compound	space group	system	theory	E_surf [J/m2]
Ti5N2 (31-1) surface	C2/c	-	r2SCAN+rVV10	2.8
Al2TaHf3C2 (0001) surface	P3m1	-	DFT-LDA	2.1
RhMg2Sr (041) surface	Cmcm	-	r2SCAN meta-GGA	0.7
Al3PdGd2 (10-12) surface	P63/mmc	-	r2SCAN meta-GGA	1.4
CuGeAsTe (100) surface	Pca21	-	r2SCAN meta-GGA	0.4
Zr8O2N3 (20-1) surface	C2/m	-	r2SCAN meta-GGA	1.7
PbNi2Lu4Ge4 (100) surface	C2/m	spin-paired calculation	r2SCAN meta-GGA	1.0
Ir2V (114) surface	I41/amd	-	r2SCAN meta-GGA	2.8